Compound, Space group, Case, Method, Remark, Result, experiment
HfZrS, Imm2, -, DFT-PBEsol, -, formation energy per atom -1.1 eV atom⁻¹, -
SnGe3, R3m, "neutral Ge vacancy (site 3 of 6), 32-atom cell", DFT-PBEsol, -, density of states N(E) averaged over approximately EF ± 0.4 eV 0.193 states/eV per atom, -
Pt2Si3, "P63/mmc, #194", -, rMS-RPBEl, -, density of states N(E) averaged over approximately EF ± 0.4 eV 0.272 states/eV per atom, -
W2MoCo3, "Pmm2, #25", "(110) surface plane, 6.4 Å film", DFT (LDA), doubtful: it includes the strain energy of another functional's geometry, surface energy σ 3.0 J m-2, -
ferroferric oxide, "Cmcm, #63", -, HISS, not the ground state, largest single-site spin moment (m_max) 4.205 μ_B, "Fe3O4 (Fd-3m): ordered moment = 3.82 μB (single crystal, for Fe, 298 K, A (tetrahedral) site, 1.2% Ti, room temperature uncertain)"
Fe5Ga, "Cmmm, #65", -, DFT-HSE06, -, density of states N(E) averaged over approximately EF ± 0.2 eV 0.270 states/eV per atom; DOS spin polarization near EF -24.63 %; largest single-site spin moment (m_max) 3.029 μ_B, -
Ir2AuZn4, Cmmm, "Cd substituting for Zn (11-fold site), 1 in 16", DFT-r2SCAN, -, substitution energy E_sub 0.6 eV, -
BaSr2Mg2In2, R-3m, "(11-20) surface, 5.2 Å film", DFT-r2SCAN, "doubtful: the average over energy may be far from the value at the Fermi level itself, and can even change the other way", density of states N(E) averaged over approximately EF ± 0.2 eV 0.692 states/eV per atom, -